Compound, Symmetry, Theory, Remark, Formation enthalpy [eV per atom]
LaRu3SiGe, P63/mmc, r2SCAN, doubtful: it includes the strain energy of another functional's geometry, -0.55